Computed values

Crystal & Symmetry & Case & Functional & Magnetic moment per atom [μB per atom] \\
\hline
Cu3ZnF8 & P1 & - & DFT (r2SCAN) & 0.0 \\
Ba3Ir & Cmmm & - & r²SCAN+rVV10 & 0.0 \\
Ca4RhSn & C2/c, #15 & - & DFT (r2SCAN) & 0.0 \\
La2AgSi2 & C2/m & - & DFT (r2SCAN) & 0.0 \\
NpAs & Fm-3m & - & DFT (r2SCAN) & 2.0 \\
CrH2Br6 & C2/c, #15 & - & r²SCAN+U+rVV10 & 0.0 \\
Y4ZnGe3 & Pmm2, #25 & - & DFT (r2SCAN) & 0.0 \\
Zn2V3O8 & P1, #1 & - & r²SCAN+U & 0.0 \\
LiPuNS & R-3m, #166 & - & DFT (r2SCAN) & 1.0 \\
Sr5BiP2 & I4/mcm, #140 & - & r²SCAN+rVV10 & 0.0 \\
Magnéli phase tetratitanium heptaoxide & - & - & HSE06+D3 & 0.1 \\
Ra3Yb2O5Te & P4/mmm & - & DFT (r2SCAN) & 0.0 \\
La3Al2Ge3 & Cmcm, #63 & - & DFT (r2SCAN) & 0.0 \\
RbAg2MnBr8 & P-1, #2 & - & r²SCAN+U+rVV10 & 0.0 \\
ZrTiC & Pmmn & - & DFT (r2SCAN) & 0.0 \\
BiCuIrO5 & P-1 & - & r²SCAN+U & 0.0 \\
CsPu2O6 & P-1, #2 & - & DFT (r2SCAN) & 0.6 \\
CaGeIrO6 & P-31c, #163 & - & DFT (r2SCAN) & 0.0 \\
Ba2Fe3O8 & P-1, #2 & - & r²SCAN+U & 0.0 \\
SrRuB & P4/nmm, #129 & - & r²SCAN+rVV10 & 0.0 \\
Mn2IrBr8 & C2/m, #12 & - & r²SCAN+U+rVV10 & 0.8 \\
Li6AgU2N6 & P-31c, #163 & - & DFT (r2SCAN) & 0.0 \\
K2PaSnS4 & P2/m, #10 & - & r²SCAN+rVV10 & 0.0 \\
Sr5Si2As & I4/mcm, #140 & - & DFT (r2SCAN) & 0.0 \\
Ba6Au2Ga & Fmmm, #69 & - & r²SCAN+rVV10 & 0.0 \\
Hf2FeCoIr2In2 & P-4m2, #115 & - & DFT (r2SCAN) & 0.1 \\
rock-salt samarium(II) sulfide & Fm-3m, #225 & 4f electrons treated as valence & r²SCAN+U & 3.0 \\
BaY2O2 & I4/mmm & - & r²SCAN+rVV10 & 0.0 \\
Ca3Al2 & P4_2/mnm, #136 & - & DFT (r2SCAN) & 0.0 \\
La4SbAs2 & Cmcm, #63 & - & r²SCAN+rVV10 & 0.0 \\
CaYNiSe3 & C2/m, #12 & - & DFT (r2SCAN) & 0.0 \\
Sr5SbP2 & I4/mcm & - & r²SCAN+rVV10 & 0.0 \\